Simulation summary

We ran r2SCAN on an O atom (neighbours Zn at 1.89 Å (which has 4 O), Ga at 1.89 Å (5 O), In at 2.20 Å (6 O), In at 2.49 Å (5 O); 3.98 Å from the defect) at an O vacancy holding one H (charge +1; as H on metal; the missing O was bonded to 3 In and 1 Zn; nearest metals Zn at 2.1 Å, In at 2.1 Å, In at 2.6 Å, In at 2.8 Å and Ga at 3.0 Å) in amorphous InGaZnO4 (remark: not checked against measurements; a learned potential made the glass; the structure isn't a minimum in HSE06; without the cell's charged background, about 0.2 eV higher per unit of positive charge; with the core hole its sign may differ) and found that its ΔEB(O 1s, initial state) with respect to the pristine-film O average is -0.28 eV and its ΔEB(O 1s, initial state) with respect to the same site in the defect-free cell is 0.30 eV.

We ran r2SCAN on an O atom (bonded to 2 In and 2 Zn; 3.89 Å from the defect) at interstitial H (charge -1; as H on metal; nearest metals In at 2.0 Å, In at 2.0 Å, In at 2.3 Å, Zn at 3.0 Å and Zn at 3.0 Å) in amorphous indium gallium zinc oxide with an atomic ratio of In:Ga:Zn = 4:2:3 (remark: not checked against measurements; a learned potential made the glass; usually not the lowest form at this charge; includes a lasting rearrangement of the glass; without the cell's charged background, about 0.2 eV higher per unit of positive charge; with the core hole its sign may differ) and found that its ΔEB(O 1s, initial state) with respect to the pristine-film O average is -0.24 eV and its ΔEB(O 1s, initial state) with respect to the same site in the defect-free cell is -0.91 eV.